Simulation summary

formula  space group  functional  shear modulus of elasticity [GPa]  elastic modulus [GPa]
orthorhombic Dy2Ta3Ge4  Pnma  r2SCAN  95  234
MnBe2Si  I-4m2  r2SCAN  145  330
clinopyroxene ZnSiO3  -  r2SCAN  52  130
monoclinic Li3LuBr6  C2  r2SCAN  11  26
monoclinic Lu2Mn2Si2C  C2/m  r2SCAN  75  183
cubic ZrTc  Pm-3m  r2SCAN  71  187
TiTa2C3  Immm  r2SCAN  230  555
monoclinic Li3CoFe2O6  C2/m  r2SCAN  79  199
monoclinic La2IrGe2  C2/m  r2SCAN  31  82
orthorhombic LuMgCrS4  Imma  r2SCAN+rVV10  29  78
YInS2  R-3m  r2SCAN+rVV10  27  69
CuIn3P2S2  P-4m2  r2SCAN  30  78